MgCdZn2S4 (Cm), +1.6% biaxial strain in the (001) plane by DFT-r2SCAN → strain energy 3.004 meV/atom, mean biaxial stress (tension positive) 1.374 GPa
monoclinic LaHTeSe (Pm, No. 6) by rVV10 → bulk modulus B0 37 GPa
chalcopyrite CdGeAs2 (I-42d) by DFT-HSE06 → volume 25.3 Å³/atom
orthorhombic InGa5NPAs4 (Pmm2, No. 25) by DFT-HSE06 → computed min. direct gap 0.562 eV, hole eff. mass (directional harmonic avg.) 0.265 m_e
Cu3Au-type PdCu3 by EAM (force field) (remark: without LO-TO splitting) → top zone-centre optical mode 252 1/cm
triclinic SrCaCl2Br2 (P-1, No. 2) by DFT-HSE06 → computed min. direct gap 6.221 eV
cubic Pb2AlNbO6 (Fm-3m, No. 225) by DFT-PBEsol → formation energy -2.26 eV/atom
tetragonal Cs2Li2SeTe (P4mm, No. 99) by DFT-HSE06 → electron effective mass 0.27 m_e
cubic MgRuPdIn (F-43m, No. 216), under biaxial strain of -2.4% in the (111) plane, other dimensions fixed by DFT (LDA) → D(E) averaged from about 0.2 eV below to about 0.2 eV above EF 0.375 states/eV per atom, average vF 5.995 10⁵ m/s, strain energy 23.71 meV/atom, mean biaxial stress (tension positive) -10.66 GPa
trigonal Sn3Ge8Si (P3m1, No. 156) by DFT (LDA) → bulk modulus B0 63 GPa
ScIr2AgB2 (Cmmm) by DFT-HSE06 → lowest zone-center optical phonon frequency (negative if imaginary) -73.52 1/cm
trigonal LuAl2Si2 (P-3m1, No. 164), -0.8% (0001) biaxial strain by PBEsol+D3 → volume 18.4 Å³/atom
HfTiGe2 (R-3m) by DFT-PBEsol → lowest zone-center optical phonon frequency (negative if imaginary) 156.9 1/cm, basal-plane resistivity due to electron-phonon scattering at 300 K 47.12 μΩ-cm, e-ph resistivity at 300 K (I ∥ c) 35.76 μΩ-cm, electron-phonon coupling strength λ 0.247, electron MFP at 300 K 9.016 nm
hexagonal SrAl2P2 (P63/mmc, No. 194) by DFT-PBEsol → formation energy -0.72 eV/atom
monoclinic Sc4AsSbPBi (P2/m, No. 10) by DFT (LDA) (remark: doubtful: it includes the strain energy of another functional's geometry) → ΔH_mix relative to Sc4AsSb2Bi (P2/m) and Sc4AsP2Bi (P2/m) 76.76 meV/atom
hexagonal FrYO2 (P63/mmc, No. 194) by DFT-PBEsol (remark: without LO-TO splitting) → top zone-centre optical mode 477 1/cm